First-principles data

formula; symmetry; functional; V/N [Å³ per atom]
Ti4N3; C2/m; r2SCAN; 10.7
MgAlSi; Pnma; r2SCAN; 17.5